Computed values

| Compound | Space group | Method | Elastic constant C33 [GPa] | Elastic constant C44 [GPa] | Poisson's ratio (Hill average) | Longitudinal speed of sound in a polycrystal [km/s] | Transverse speed of sound in a polycrystal [km/s] | Elastic Debye temperature [K] |
|---|---|---|---|---|---|---|---|---|
| Mg6Se3Te4Zn | R3m | GGA-PBEsol | 70.28 | 11.12 | 0.350 | 3.951 | 1.897 | 205.8 |